First-principles data

According to r2SCAN meta-GGA, WCr₂RuRh₆ (Amm2) has a shear modulus of 123 GPa and a Young's modulus of 318 GPa.